DFT results

## monoclinic Lu3YS4Te2 (space group C2, no. 5)
DFT (r2SCAN) results
mean distance from Lu to its 6 nearest neighbours: 2.789 Å
mean distance from Y to its 6 nearest neighbours: 2.827 Å

## monoclinic LuY2Fr3S6 (space group C2/m, no. 12)
hybrid DFT (HSE06) results
mean distance from Lu to its 6 nearest neighbours: 2.739 Å
mean distance from Y to its 6 nearest neighbours: 2.776 Å

## monoclinic Lu2YFr3S6 (space group C2/m, no. 12)
hybrid DFT (HSE06) results
mean distance from Lu to its 6 nearest neighbours: 2.736 Å
mean distance from Y to its 6 nearest neighbours: 2.773 Å

## Ca2Y3LuO8 (space group Cm)
DFT (r2SCAN) results
mean distance from Lu to its 6 nearest neighbours: 2.255 Å
mean distance from Y to its 6 nearest neighbours: 2.286 Å